{"formula": "Ag", "sg": "Fm-3m", "case": "Ni on Ag's site", "xc": "r²SCAN", "remark": "the same calculation in PBEsol missed its lab check", "isotropic elastic dipole (positive for lattice expansion) [eV]": -4.7}
{"formula": "diamond cubic Si", "sg": "Fd-3m", "case": "interstitial Co, in its lowest form at each charge", "xc": "HSE", "principal value of the isotropic elastic dipole tensor, P, for q = +1 and EF = E_VBM (positive = expansive) [eV]": 2.7}
{"formula": "CaF2-type CoSi2", "case": "point defect Sb_Si", "xc": "GGA-PBEsol", "remark": "not checked against measurements", "isotropic elastic dipole (positive for lattice expansion) [eV]": 11.8}
{"formula": "cubic NiSi2", "sg": "Fm-3m", "case": "point defect Mg_Ni", "xc": "r²SCAN", "remark": "not checked against measurements", "isotropic elastic dipole (positive for lattice expansion) [eV]": 18.2}
{"formula": "periclase (MgO)", "case": "point defect Co_Mg, lowest-energy configuration for each charge state", "xc": "HSE", "remark": "the spin is unsure; not checked against measurements", "principal value of the isotropic elastic dipole tensor, P, for q = +1 and EF = E_VBM (positive = expansive) [eV]": -3.9}
{"formula": "Ni", "sg": "Fm-3m", "case": "interstitial O, in the lowest form on its migration path", "xc": "RPBE", "remark": "a rival form or path lies close; this method missed its lab check", "isotropic elastic dipole (positive for lattice expansion) [eV]": 14.5}
{"formula": "cubic Pt", "sg": "Fm-3m", "case": "point defect Fe_Pt", "xc": "GGA-PBEsol", "remark": "this method missed its lab check", "isotropic elastic dipole (positive for lattice expansion) [eV]": -4.7}
{"formula": "zinc-blende GaAs", "sg": "F-43m", "case": "Mn on Ga's site, in its lowest form at each charge", "xc": "HSE", "principal value of the isotropic elastic dipole tensor, P, for q = -1 and EF = E_VBM (positive = expansive) [eV]": 2.2}